At the hybrid DFT (HSE06) level, Sn2Mo2SSe7 (space group P3m1, trigonal) (remark: doubtful: it includes the strain energy of another functional's geometry) shows a ΔEf of -0.3 eV per atom.
According to MACE-MPA-0 (machine-learned potential), β′-AuZn has a ΔEf of -0.2 eV per atom. Experiment gives AuZn (Pm-3m) a formation enthalpy of -46.1 kJ/mol (298 K).
According to WC, Mg2PtO4 (space group Cmmm, orthorhombic) (remark: doubtful: it includes the strain energy of another functional's geometry) has a ΔEf of -1.9 eV per atom.
At the DFT (r2SCAN) level, MgZr3Ir2NiAl2 (space group Amm2) shows a ΔEf of -0.8 eV per atom.
At the DFT (r2SCAN) level, Zr2VN3 (space group Amm2, orthorhombic) shows a ΔEf of -1.3 eV per atom.
According to DFT (LDA), MgSnZn3O5 (space group Imm2) has a ΔEf of -1.8 eV per atom.
At the hybrid DFT (HSE06) level, LuMoO4Br (space group P-1, triclinic) shows a ΔEf of -2.5 eV per atom.
According to r²SCAN+D3(BJ)-ATM, SrBi2ZrO6 (space group R3) has a ΔEf of -2.4 eV per atom.
According to DFT-PBEsol, LaRhAl4Si2 (space group P4/mmm, tetragonal) has a ΔEf of -0.7 eV per atom.
At the AM05 level, Mg3ZnS2SeTe (space group Pm, monoclinic) (remark: doubtful: it includes the strain energy of another functional's geometry) shows a ΔEf of -1.0 eV per atom.
At the hybrid DFT (HSE06) level, ZrSc7Sb4 (space group I-42m, tetragonal) shows a ΔEf of -0.9 eV per atom.
At the MS2 level, CdHgSTe (space group Pm, monoclinic) (remark: doubtful: it includes the strain energy of another functional's geometry) shows a ΔEf of -0.3 eV per atom.
According to RPA@r²SCAN, Al3GaN2AsP (space group Cm) has a ΔEf of -0.7 eV per atom.
According to DFT (LDA), Al5AgS8 (space group F-43m, cubic) has a ΔEf of -1.2 eV per atom.
At the DFT (LDA) level, TaFeCoPb (space group F-43m, cubic) shows a ΔEf of 0.1 eV per atom.
According to DFT (LDA), MgH2 (space group Pnma) has a ΔEf of -0.3 eV per atom. As measured, MgH2 (P42/mnm) has a formation enthalpy of -74 kJ/mol (298 K).